Simulation summary

PBE predicts that the NbTiO₄ (100) surface [I4̄m2, tetragonal] (3.9 Å thin film) has a nearest-neighbor distance averaged over all atoms of 1.884 angstrom, a film thickness t from the outermost nuclear positions of 2.345 angstrom and a shortest interatomic distance d_min of 1.801 angstrom.